{"formula": "CaFeCoB6 (121) surface", "sg": "Imm2, #44", "xc": "r2SCAN meta-GGA", "surface formation energy [J m-2]": 1.92}
{"formula": "Ta2V3Si (20-21) surface", "sg": "P63/mmc, #194", "xc": "r2SCAN meta-GGA", "surface formation energy [J m-2]": 2.75}
{"formula": "Y4Tc6RuRh (10-10) surface", "sg": "P-3m1, #164", "xc": "r2SCAN meta-GGA", "surface formation energy [J m-2]": 1.93}
{"formula": "Ta2VRh (211) surface", "sg": "Fm-3m, #225", "xc": "r2SCAN meta-GGA", "surface formation energy [J m-2]": 2.88}
{"formula": "Pd2AgHg (211) surface", "sg": "P4/mmm, #123", "xc": "r2SCAN meta-GGA", "surface formation energy [J m-2]": 1.22}
{"formula": "NbVO5 (101) surface", "sg": "P4, #75", "xc": "r2SCAN+rVV10", "remark": "may be polar", "surface formation energy [J m-2]": 1.03}
{"formula": "Sn4GePI", "sg": "Fdd2", "case": "(013) surface", "xc": "r2SCAN meta-GGA", "remark": "may be polar", "surface formation energy [J m-2]": 0.39}
{"formula": "o-HfO2 (111) surface", "sg": "Pca21, #29", "xc": "r2SCAN meta-GGA", "remark": "may be polar", "surface formation energy [J m-2]": 1.65}
{"formula": "Cs2RbTaO4 (10-10) surface", "sg": "R-3, #148", "xc": "r2SCAN meta-GGA", "surface formation energy [J m-2]": 0.22}
{"formula": "Sc3Ru4Sn (211) surface", "sg": "Im-3m, #229", "xc": "r2SCAN meta-GGA", "surface formation energy [J m-2]": 2.27}
{"formula": "AgZn2AlSe4 (110) surface", "sg": "I-42m, #121", "xc": "r2SCAN meta-GGA", "surface formation energy [J m-2]": 0.42}
{"formula": "GdNbO3 (032) surface", "sg": "Pca21, #29", "xc": "r2SCAN meta-GGA", "remark": "may be polar", "surface formation energy [J m-2]": 1.67}
{"formula": "Nb4NiGe (321) surface", "sg": "I422, #97", "case": "spin polarization neglected", "xc": "r2SCAN meta-GGA", "surface formation energy [J m-2]": 2.53}
{"formula": "NaSr2SbO (211) surface", "sg": "P4/mmm, #123", "xc": "r2SCAN+rVV10", "surface formation energy [J m-2]": 0.90}
{"formula": "La5Zn2O2 (110) surface", "sg": "Ima2, #46", "xc": "r2SCAN+rVV10", "surface formation energy [J m-2]": 1.02}
{"formula": "CdSb2 (010) surface", "sg": "Pna21, #33", "xc": "r2SCAN meta-GGA", "surface formation energy [J m-2]": 0.41}